rhabdophane-type LaPO4: calculated and measured properties

Lattice constant a
- calculated, r2SCAN meta-GGA: 7.239 Å
- calculated, HSE06 hybrid DFT: 7.229 Å
- calculated, DFT (PBEsol): 7.201 Å
- measured: 7.1 Å (hexagonal)

Lattice constant c
- calculated, HSE06 hybrid DFT: 6.452 Å
- calculated, r2SCAN meta-GGA: 6.463 Å
- calculated, DFT (PBEsol): 6.421 Å
- measured: 6.48 Å (hexagonal)